DFT results

Formula & Space group & System & Functional & CBM depth below vacuum [eV] & experiment \\
\hline
Ga$_7$InAs$_8$(110) & F-43m, cubic & terminated by Ga$_4$As$_4$ over InGa$_3$As$_4$, from the bulk band edges & DFT (r2SCAN) & 4.4 & - \\
IrSnS(010) & P2$_1$/c, monoclinic & terminated by Sn over S, from the bulk band edges & DFT (r2SCAN) & 4.5 & - \\
BaMo2(P2O7)2 & C2/c & (010) surface, ending in 2 O (out of 6 O) over half a plane of Ba, 2 P, 4 O (out of 6 O) and 2 O, from the bulk band edges & r²SCAN+U & 1.1 & - \\
RbH2PO3 & P21/c & (100) surface, ending in H over HO, P (out of RbPO), half a plane of O, RbO (out of RbPO), H and O, from the bulk band edges & hybrid DFT (HSE06) & -1.4 & - \\
beta-Zn2P2O7 & C2/m & (11-1) surface, ending in half a plane of O over half a plane of O and P, from the bulk band edges & hybrid DFT (HSE06) & 4.2 & - \\
SnGa$_2$NiO$_6$(11-20) & R3, rhombohedral & terminated by O over O, O and NiGa$_2$Sn, from the bulk band edges & hybrid DFT (HSE06) & 4.9 & - \\
RbNaLi6Si2O8 & C2/m & (100) surface, ending in Rb over 2 O, from the bulk band edges & hybrid DFT (HSE06) & -1.9 & - \\
SnWO4 & P213 & (110) surface, ending in SnO over O, from the bulk band edges & hybrid DFT (HSE06) & 2.4 & - \\
alpha-Mg$_2$C$_3$(001) & - & terminated by Mg$_2$C$_3$ over Mg$_2$C$_3$, from the bulk band edges & DFT (r2SCAN) & 2.3 & - \\
CrBa$_2$O$_5$(001) & C2/m, monoclinic & terminated by O over CrO, from the bulk band edges & DFT (r2SCAN) & 4.1 & - \\
V$_2$O$_5$(001) & C2/m, monoclinic & terminated by O over V, from the bulk band edges & hybrid DFT (HSE06) & 6.3 & V2O5 (Pmmn): electron affinity 6.46 eV \\
SrCrF6 & C2/m & (010) surface, ending in 2 F over SrCrF2, from the bulk band edges & r²SCAN+U & 7.2 & - \\
kullerudite (NiSe$_2$) & - & (010) surface, terminated by Se over Ni, from the bulk band edges & DFT (r2SCAN) & 4.7 & - \\
MgCu$_2$SiSeS$_3$(11-2) & Cm, monoclinic & terminated by Cu over S, from the bulk band edges & DFT (r2SCAN) & 3.3 & - \\
La$_2$Si$_2$O$_7$(31-1) & C2/m, monoclinic & terminated by Si over LaO, from the bulk band edges & hybrid DFT (HSE06) & 0.5 & - \\
Ti$_{10}$BaO$_{20}$(01-1) & P-1, triclinic & terminated by Ba over 5 O, from the bulk band edges & r²SCAN+U & 3.3 & - \\
BaNi$_3$V$_2$O$_{10}$H$_2$(01-12) & R-3m, rhombohedral & terminated by H over a half layer of Ni and O, from the bulk band edges & r²SCAN+U & 2.8 & - \\
BaMg(CO3)2 & R-3m & (0001) surface, ending in half a plane of Ba over CO3, from the bulk band edges & DFT (r2SCAN) & -1.1 & - \\
Al$_2$Ba$_3$S$_6$(11-1) & C2/c, monoclinic & terminated by BaS over S, from the bulk band edges & hybrid DFT (HSE06) & 1.5 & - \\
AuPS$_4$(101) & P-1, triclinic & terminated by S over 2 S, from the bulk band edges & r²SCAN+rVV10 & 4.8 & - \\
Ag2Co3(P2O7)2 & P-1 & (001) surface, ending in O over Ag, from the bulk band edges & r²SCAN+U & 3.9 & - \\
Bi$_2$GdO$_4$Cl(102) & P4/mmm, tetragonal & terminated by O over O and Bi, from the bulk band edges & hybrid DFT (HSE06) & 4.1 & - \\
Ca2MgWO6 & P21/c & (001) surface, ending in 2 O over MgW, from the bulk band edges & DFT (r2SCAN) & 3.1 & - \\
monoclinic NiP$_2$(20-1) & - & terminated by P over Ni, from the bulk band edges & hybrid DFT (HSE06) & 4.5 & - \\